First-principles data

Within HSE, an Al atom (bonded to 3 N at 1.76 to 1.89 Å; 2.2 Å from the defect's centre; 1.0 Å into the Al0.25Ga0.75N from the interface at the N face (000-1) of Al0.25Ga0.75N) at an N vacancy (charge +3; 3.3 Å into the Al0.25Ga0.75N from the interface at the N face (000-1) of Al0.25Ga0.75N) in a stack of Si3N4/Al0.25Ga0.75N structure with polar interfaces (remark: one small model of the interface) is found to have an IAO atomic charge of aluminum in the electronic ground state of 1.07 e.